First-principles data

1. TaNb<sub>2</sub>AsO<sub>10</sub> (Amm2, #38): r2SCAN meta-GGA (remark: doubtful) m<sub>e</sub>* 3.03 m_0
2. lanthanum orthotantalate (Cmc2<sub>1</sub>, #36), applied [100]–[010] shear of +1.2%: DFT (PBE) (remark: doubtful) m<sub>e</sub>* 1.19 m_0
3. SiGe<sub>3</sub>N<sub>4</sub>O<sub>2</sub> (P1, #1): DFT (PBE) m<sub>e</sub>* 0.37 m_0
4. InBAl2Sb4 (Pm): r2SCAN meta-GGA (remark: doubtful: the gap is so narrow that the bands may be inverted) m<sub>e</sub>* 0.21 m_0